Co5 Ga4 Mn1(110) surface in P4/mmm, no. 123, t_film = 4.0 Å | DFT-r2SCAN | net magnetic moment μ: 1.15 μ_B/atom